Within DFT-r2SCAN, the (331) surface of YAuTl (space group F-43m) (remark: perhaps lowered by a distortion) is found to have a surface energy per unit area of 0.9 J/m^2.